Computed values

ordered Hf₀.₅Zr₀.₅O₂ [No. 7], -0.5% uniaxial strain along [001] by PET-MAD-S 1.6 (machine-learned potential) => strain energy per atom 0.263 meV atom⁻¹, σ (uniaxial, tension positive) -1.539 GPa
Bi₇As₃ [No. 8], -3% biaxial strain in the (010) plane by LDA => strain energy per atom 14.21 meV atom⁻¹, avg. in-plane stress (+ = tension) -2.597 GPa